* yavapaiite-type SrGeP2O8 in C2/m: RS-DDH computed band gap 8.24 eV
* ordered Mg0.8Zn0.2O in R-3m: MACE-MPA-0 (machine-learned potential) shear modulus (Hill average) 94.50 GPa, Young's modulus (Hill average) 235.1 GPa, elastic constant C11 301.2 GPa, elastic constant C12 85.53 GPa, elastic constant C13 71.49 GPa, elastic constant C33 317.1 GPa
* Au1 In1 Sn2 in P4/mmm: DFT (r2SCAN) lattice constant a 3.412 Å, lattice constant c 8.397 Å, density 9.331 g/cm³, mean distance to the nearest neighbour 3.102 Å
* Ta3 Ti1 in Immm, at 8 GPa: DFT (PBEsol) (remark: without LO-TO splitting) top optical phonon 234 cm⁻¹
* La1 Na1 O4 Ti1 in P4/nmm: r²SCAN+D3(BJ) volume 13.1 Å³ per atom
* Ag1 Ga1 Sc1 in P-6m2, +1.5% strain along the [1-100] axis, no transverse cell relaxation: DFT (r2SCAN) mean distance to the nearest neighbour 2.741 Å, shortest distance from Ga to its first shell of neighbours 2.592 Å, longest distance from Ga to its first shell of neighbours 2.607 Å
* Al1 As2 B1 in P-4m2: HSE12s computed smallest direct gap 1.265 eV
* zirconium monosulfide in P4/nmm, +1% equibiaxial strain in (001): hybrid DFT (HSE06) (remark: doubtful) mean Fermi velocity 5.529 10⁵ m/s
* Al1 B5 N6 in P3m1, +0.75% equibiaxial strain in (0001): HSE06+BSE binding energy of the lowest direct exciton 0.766 eV, energy of the lowest bright exciton 5.661 eV, refractive index at 589 nm with excitons 2.147
* Cu1 Mn1 in P4/mmm: hybrid DFT (HSE06) computed band gap 0.00 eV
* tetragonal platinous sulfide, -1.6% equibiaxial strain in (110): M08-HX computed band gap 4.25 eV [experimental value: unstrained PtS (P42/mmc): optical gap 0.8 eV (300 K, direct)]
* Ca8 N2 P2 Se1 Te1 in Amm2: DFT-LDA energy of formation -1.41 eV per atom